PBE0-D3(BJ)/SMD//B3LYP-D4 gives the aqueous cleavage of the Si-N bond of Si(NH2)2F-NHSiH3 (a cluster model of silicon nitride) by water (4 further explicit waters, in pure water, associative path) (remark: this method missed its lab check; in ωB97M-V/SMD it lies below a neighboring minimum, so is no barrier from that side) a Gibbs energy of the second transition state relative to the separated reactants (H transfer, 25 °C) of 47.6 kJ/mol, a Gibbs energy of the third transition state relative to the separated reactants (2 H transfers, 25 °C) of 42.2 kJ/mol and a Gibbs energy of the fifth transition state relative to the separated reactants (H transfer, 25 °C) of 18.7 kJ/mol.
ωB97M-V/SMD//B3LYP-D4 predicts that the silicon nitride wet-etch step in which water, aided by H₃PO₄, cleaves the Si-N bond of the model cluster Si(OH)₃-NH₂ in aqueous solution (associative pathway, 3 additional explicit waters, etchant concentration 1 mol/L) (remark: this method missed its lab check; in ωB97M-V/SMD it lies below a neighboring minimum, so is no barrier from that side) has a Gibbs energy of the second transition state relative to the separated reactants (H transfer, 25 °C) of -5.4 kJ/mol.
ωB97M-V/C-PCM//B3LYP-D4 gives the oxidative reaction of H₂O₂ with the Ge–H bond of Ge(SiH₃)₂F–H (a molecular model of SiGe) in aqueous medium (3 additional explicit water molecules, 1 M etchant, stepwise oxidation) (remark: this method missed its lab check; probably too high, as this functional overestimates saddles with a long O-O bond) a Gibbs energy of the second transition state relative to the separated reactants (Ge-O forms, H-O forms, Ge-H breaks and O-O breaks, 25 °C) of 142.8 kJ/mol.
ωB97M-V/C-PCM//B3LYP-D4 predicts that Si-N bond breaking in silicon oxynitride (modeled by the cluster Si(NHSiH₃)(OSiH₃)(OH)-NHSiH₃) by H2O with assistance from H₃PO₄ in aqueous solution (associative pathway, 3 additional explicit waters, etchant concentration 1 mol/L) (remark: this method missed its lab check; in ωB97M-V/SMD it lies below a neighboring minimum, so is no barrier from that side) has a Gibbs energy of the second transition state relative to the separated reactants (H transfer, 25 °C) of 32.6 kJ/mol.
PBE0-D3(BJ)/SMD//B3LYP-D4 predicts that aqueous-phase Ge–Si bond scission by OH⁻ in the Ge(OSiH₃)(SiH₃)₂-SiH₃ model cluster for SiGe under native oxide (associative pathway, 3 additional explicit waters, etchant concentration 1 mol/L) (remark: this method missed its lab check; no saddle was found, so a constrained structure stands in for it) has a Gibbs energy of the second transition state relative to the separated reactants (Ge-Si breaks, 25 °C) of 107.5 kJ/mol.
LC-ωPBE-D3(BJ)/SMD//B3LYP-D4 gives the Si–O bond-breaking reaction of the SiO₂ model cluster Si(OH)₃-OSi(OH)₃ with HF and HCl in water (3 extra explicit H2O, [preassociated etchant] = 1 M, associative mechanism) (remark: this method missed its lab check; in ωB97M-V/SMD it lies below a neighboring minimum, so is no barrier from that side) a Gibbs energy of the second transition state relative to the separated reactants (H transfer, 25 °C) of 27.3 kJ/mol.
PBE0-D3(BJ)/SMD//B3LYP-D4 predicts that the aqueous reaction Si(OH)₂NH(SiH₂NH)₃ (ring cluster model of silicon nitride) + H₃O⁺ with acid hydrolysis of the Si–N bond at Si(OH)₂-NH (associative pathway, 3 additional explicit waters, etchant concentration 1 mol/L) (remark: this method missed its lab check; in ωB97M-V/SMD it lies below a neighboring minimum, so is no barrier from that side) has a Gibbs energy of the second transition state relative to the separated reactants (H transfer, 25 °C) of 34.5 kJ/mol and a Gibbs energy of the third transition state relative to the separated reactants (Si-N breaks, 25 °C) of 43.0 kJ/mol.
r²SCAN-D4/SMD//B3LYP-D4 gives aqueous hydrolysis of SiF₃-OH at the Si–O linkage (model with 3 extra explicit waters, reacting associatively in pure water) (remark: this method missed its lab check; in ωB97M-V/SMD it lies below a neighboring minimum, so is no barrier from that side) a Gibbs energy of the second transition state relative to the separated reactants (H transfer, 25 °C) of -6.1 kJ/mol.
r²SCAN-D4/SMD//B3LYP-D4 gives Sn-O bond breaking by aqueous HF/H₃O⁺ etchant in the Sn(OH)₃-OSi(OH)₃ cluster model of Sn silicate (1 M pre-complexed etchant, +3 explicit H2O, new metal-ligand bond forms first) (remark: this method missed its lab check; in ωB97M-V/SMD it lies below a neighboring minimum, so is no barrier from that side; includes the metal's uptake of water; the metal may hold too few waters; forms with a further bridge, which can be much lower, were left out) a Gibbs energy of the second transition state relative to the separated reactants (2 H transfers, 25 °C) of -73.1 kJ/mol.
LC-ωPBE-D3(BJ)/SMD//B3LYP-D4 predicts that the Si-O bond-breaking step in wet etching of low-k SiCOH (modeled by the Si(CH₃)(OH)₂-OSi(OH)₃ cluster) by aqueous HF₂⁻ (associative pathway, 3 additional explicit waters, etchant concentration 1 mol/L) (remark: this method missed its lab check; in ωB97M-V/SMD it lies below a neighboring minimum, so is no barrier from that side) has a Gibbs energy of the second transition state relative to the separated reactants (H transfer, 25 °C) of 49.8 kJ/mol.
DLPNO-CCSD(T)/CBS//B3LYP-D4 plus ωB97M-V/SMD solvation predicts that aqueous-phase Si–O bond scission in the SiO₂ model cluster Si(OH)₂F-OSiH₃ by H2O with the assistance of F⁻ (associative pathway, 3 additional explicit waters, etchant concentration 1 mol/L) (remark: this method missed its lab check; in ωB97M-V/SMD it lies below a neighboring minimum, so is no barrier from that side; the vibrations don't confirm a saddle) has a Gibbs energy of the second transition state relative to the separated reactants (H transfer, 25 °C) of 42.2 kJ/mol.
r²SCAN-D4/SMD//B3LYP-D4 gives Si–N bond cleavage by HF together with H₃O⁺ in the silicon nitride cluster model Si(NH₂)₃-NHSiF₃ in aqueous solution (3 extra explicit H2O, [preassociated etchant] = 1 M, associative mechanism) (remark: this method missed its lab check; in ωB97M-V/SMD it lies below a neighboring minimum, so is no barrier from that side) a Gibbs energy of the second transition state relative to the separated reactants (2 H transfers, 25 °C) of -48.7 kJ/mol.
r²SCAN-D4/SMD//B3LYP-D4 gives Si-O bond cleavage in Si(OH)₃-OH by HF in aqueous solution (associative pathway, 2 additional explicit waters, etchant concentration 1 mol/L) (remark: this method missed its lab check; in ωB97M-V/SMD it lies below a neighboring minimum, so is no barrier from that side) a Gibbs energy of the second transition state relative to the separated reactants (2 H transfers, 25 °C) of 37.4 kJ/mol.
PBE0-D3(BJ)/SMD//B3LYP-D4 gives the aqueous cleavage of the Si-O bond of SiF3-OSO2OH (a cluster model of SiO2 in sulfuric acid) by HF with H3O⁺ (3 extra explicit H2O, [preassociated etchant] = 1 M, associative mechanism) (remark: this method missed its lab check; in ωB97M-V/SMD it lies below a neighboring minimum, so is no barrier from that side) a Gibbs energy of the second transition state relative to the separated reactants (Si-O breaks, 25 °C) of -23.5 kJ/mol.
r²SCAN-D4/SMD//B3LYP-D4 predicts that Zr–O bond cleavage by H₃PO₄ in the zirconium silicate cluster model Zr(OH)₃-OSi(OH)₃ in aqueous solution (plus 3 explicit H2O, etchant conc. 1 M, route beginning with attachment of the incoming group to the metal) (remark: this method missed its lab check; in ωB97M-V/SMD it lies below a neighboring minimum, so is no barrier from that side; includes the metal's uptake of water; the metal may hold too few waters; forms with a further bridge, which can be much lower, were left out) has a Gibbs energy of the second transition state relative to the separated reactants (2 H transfers, 25 °C) of -60.0 kJ/mol.
ωB97M-V/SMD//B3LYP-D4 predicts that HO₂⁻-driven oxidation in aqueous medium of the Ge–Si bond in a cluster mimicking SiGe beneath a native oxide film (Ge(OSiH₃)₂(SiH₃)-SiH₃) (3 additional explicit water molecules, 1 M etchant, stepwise oxidation) (remark: this method missed its lab check; no saddle was found, so a constrained structure stands in for it) has a Gibbs energy of the second transition state relative to the separated reactants (Ge-Si breaks, 25 °C) of -14.8 kJ/mol.